{"formula": "CoN", "sg": "F-43m", "xc": "optB88-vdW", "density of states N(E) averaged over approximately EF ± 0.2 eV [states/eV per atom]": 0.741, "mean magnitude of the group velocity on the Fermi surface [10⁵ m/s]": 4.923}
{"formula": "NiErAs", "sg": "F-43m", "xc": "N12", "density of states N(E) averaged over approximately EF ± 0.2 eV [states/eV per atom]": 2.596, "mean magnitude of the group velocity on the Fermi surface [10⁵ m/s]": 0.586, "DOS spin polarization near EF [%]": -90.97, "largest single-site spin moment (m_max) [μ_B]": 2.542}